Within DFT-r2SCAN, In3 V4 (space group P6/mmm) (remark: not the ground state; doubtful) is found to have a bulk modulus of 119 GPa.

As2 Au2 Cs3 K1 (space group Pm) was studied in DFT-PBEsol, where its bulk modulus equals 18 GPa.

Within DFT-PBEsol, Au1 La1 Si2 (space group R-3m) is found to have a cell volume per atom of 20.1 A^3/atom.

Within HSE06+D3, Br4 Cl1 I1 Sc2 (space group Cm) is found to have a cell volume per atom of 32.7 A^3/atom.

Co1 Fe1 O3 (space group R3c) (on the lattice of TiFeO3) was studied in rVV10, where its maximum site-projected spin moment equals 3.520 Bohr magnetons.

Au2AgZn (space group P4/mmm) (at 12 GPa) was studied in WC, where its mean density of states in a window of roughly ±0.2 eV centred on E_F equals 0.258 states/eV per atom and its ⟨v_F⟩ equals 12.14 10⁵ m/s.

Within DFT-r2SCAN, Ba2 Ga3 Si1 (space group P6/mmm) is found to have a c lattice constant of 5.131 Å, a theoretical density of 5.095 g/cm^3, an average nearest-neighbor distance of 2.845 Å, a smallest first-neighbour distance of barium of 3.575 Å and a longest Ba–X distance (X = first-shell neighbor) of 3.600 Å.

Within DFT-PBEsol, Cs2 Fe1 Ge1 Te4 (space group I-42m) is found to have a Debye temperature from elastic constants of 130.7 K.

Within DFT-PBEsol, Cu1 Si1 Sr1 (space group P-6m2) (on the lattice of SrGaSi) is found to have a mean density of states in a window of roughly ±0.2 eV centred on E_F of 0.631 states/eV per atom, a ⟨v_F⟩ of 4.678 10⁵ m/s, a Drude plasma energy ħω_p averaged over directions of 4.683 eV, a Drude plasma frequency for light polarized in the basal plane of 5.532 eV, a c-axis unscreened plasma energy of 2.143 eV and a product of resistivity and electron mean free path, averaged over directions of 14.17 10⁻¹⁶ Ω m².

HfWS2Te2 (space group P-6m2) was studied in rev-vdW-DF2, where its cell volume per atom equals 23.8 A^3/atom.

Cs1 Ir1 Se2 (space group R-3m) was studied in SevenNet-l3i5 (machine-learned potential), where its Hill shear modulus equals 23.19 GPa, its E_VRH equals 61.85 GPa, its elastic stiffness c11 equals 106.0 GPa, its elastic stiffness c12 equals 41.04 GPa, its elastic stiffness c13 equals 45.66 GPa and its elastic stiffness c33 equals 83.03 GPa.

Within DFT-HSE06, beta-WO3 (space group Pbcn) is found to have a lowest Γ-point phonon frequency excluding acoustic modes (imaginary reported as negative) of 44.40 cm^-1.

N4 W1 Zr3 (space group Pmm2) was studied in PET-OMat-S (machine-learned potential) (remark: without LO-TO splitting), where its ω_max(Γ) equals 626 cm^-1.

Within DFT-HSE06, La6 O1 S1 Te4 (space group C2/m) (at 4 GPa) is found to have a cell volume per atom of 27.5 A^3/atom.

rhombohedral Bi2Te3 (-3.6% uniaxial strain along [1-100]) was studied in rVV10, where its lowest Γ-point phonon frequency excluding acoustic modes (imaginary reported as negative) equals 37.64 cm^-1.

Co1 Ni3 Sc6 Zn2 (space group I4mm) (+1.6% biaxial strain in the (001) plane, other dimensions held) was studied in DFT-r2SCAN, where its mean density of states in a window of roughly ±0.4 eV centred on E_F equals 0.653 states/eV per atom, its strain energy per atom equals 6.294 meV per atom and its average in-plane stress (tensile positive) equals 3.725 GPa.

Y2CuAl (space group Fm-3m) was studied in DFT-HSE06, where its mean density of states in a window of roughly ±0.2 eV centred on E_F equals 0.522 states/eV per atom, its ⟨v_F⟩ equals 3.652 10⁵ m/s, its Hill shear modulus equals 39.24 GPa, its E_VRH equals 98.40 GPa, its elastic stiffness c11 equals 105.2 GPa and its elastic stiffness c12 equals 47.24 GPa.

C1 Cr1 Hf1 (space group P3m1) was studied in HSE12, where its computed VBM–CBM gap equals 0.00 eV.

Within PET-OMAD-S (machine-learned potential), Ca2MgIn3Zn4 (space group C222) is found to have a polycrystalline transverse sound velocity of 2.167 km s⁻¹ and a Debye temperature from elastic constants of 258.1 K.

La3HfSc2Ga6 (space group Cmmm) was studied in DFT-HSE06, where its computed VBM–CBM gap equals 0.00 eV.

In1 S1 (space group R3m) was studied in HLE17, where its computed VBM–CBM gap equals 1.34 eV. As measured, In1 S1 (β, orthorhombic, Pnnm) has a band gap of 2.07 eV (indirect).

Mn1 Mo1 Ti1 (space group Imma) was studied in PBEsol+SOC, where its computed VBM–CBM gap equals 0.00 eV.

Fe2PtPd (space group P4/mmm) (+2.4% biaxial strain in the (001) plane, other dimensions held) was studied in DFT-HSE06, where its computed VBM–CBM gap equals 0.00 eV.

O4 Si1 Ti1 (space group Cmmm) was studied in r²SCAN+D3(BJ), where its direction-averaged optical dielectric constant equals 5.135 and its static refractive index n(0) averaged over directions equals 2.266.